Simulation summary

| Crystal | Case | Method | Remark | Activation barrier with respect to the separately adsorbed reactants [eV] |
|---|---|---|---|---|
| reaction H₂O* + I* → HI* + OH* on the Ru(0001) surface | - | rev-vdW-DF2 | this method missed its lab check; the top lies below the separated reactants or products | 1.82 |
| the reaction CH3C(O)CHC(CH2)O* + O* → CH2C(O)CHC(CH2)O* + OH* on Mo(111) | - | r²SCAN+rVV10//rev-vdW-DF2 | the same calculation in rev-vdW-DF2 missed its lab check | 0.70 |
| the reaction Rh(C2H4)2(Cp)* + O* → Rh(cyclo[CCHCHCHCH])(C2H4)2* + OH* on Rh(111) precovered with 10.2 O per nm² | 1.57 nm² cell | rev-vdW-DF2 | this method missed its lab check on clean surfaces' barriers; includes a transfer of charge that depends on the cell, and is probably overstated | 1.14 |
| reaction TiF4* + SiH3* → TiF3* + SiH3F* on Si-terminated C49-TiSi2(021) (axes a < c < b) | - | optB88-vdW//rev-vdW-DF2 | the same calculation in rev-vdW-DF2 missed its lab check; only an estimate, as no saddle converged; further bonds break past the saddle | 0.53 |
| the reaction MoO(NH2)Cl* + H* → MoO(NH2)* + HCl* on Mo/N-terminated β-Mo2N(001) | - | rev-vdW-DF2 | this method missed its lab check; only an estimate, as no saddle converged | 3.42 |
| HCl* + O* → OH* + Cl* step on the Si-terminated (112) facet of tetragonal MoSi₂ | - | rev-vdW-DF2 | this method missed its lab check; the surface itself rearranges; the top lies below the separated reactants or products | -0.05 |
| the reaction WF* + H* → W* + HF* on Si-terminated tetragonal WSi2(112) | - | optB88-vdW//rev-vdW-DF2 | the same calculation in rev-vdW-DF2 missed its lab check; a much lower path may exist | 3.24 |
| elementary step *CH + *O → *C + *OH over Co(0001) | - | rev-vdW-DF2 | this method missed its lab check | 1.62 |
| the reaction Al(CH3CH(CH2)CH3)3Br* + TiBr3* → Al(CH3CH(CH2)CH3)2Br* + Ti(CH3CH(CH2)CH3)Br3* on Al-terminated Al3Ti(110) | - | optB88-vdW//rev-vdW-DF2 | the same calculation in rev-vdW-DF2 missed its lab check; the program warned about an electronic state | 0.60 |
| reaction between surface-bound SiF and H that leaves HF and Si adsorbed on a δ-Ni₂Si(100) surface terminated by nickel (Miller indices for b < a < c) | - | rev-vdW-DF2 | this method missed its lab check | 1.77 |
| reaction of adsorbed TiBr₄ with adsorbed AlI₂ to give adsorbed AlBrI₂ and adsorbed TiBr₃ on Al-terminated γ-TiAl(110) | - | RPBE//rev-vdW-DF2 | may include the slab's own magnetism; further bonds break past the saddle | 0.42 |
| Langmuir–Hinshelwood step N₂H₄* + F* → NH₂NH* + HF* on the (111) surface of Ir precovered with 7.8 F per nm² | in-plane cell area 1.03 nm² | r²SCAN+rVV10//rev-vdW-DF2 | the same calculation in rev-vdW-DF2 missed its lab check on clean surfaces' barriers; a lower minimum lies just before the saddle | 0.56 |